Within evGW@r2SCAN, PbGe₂S₆ (Fdd2) (remark: doubtful: the result may owe much to the strain of another method's geometry) is found to have a calculated band gap of 1.51 eV.

ZnGeP2 (I-42d) (on the lattice of ZnGeAs2) was studied in DFT (LDA), where its calculated band gap equals 0.62 eV. Experiment gives unstrained ZnGeP2 (chalcopyrite, I-42d) a band gap of 2.2 eV (298 K).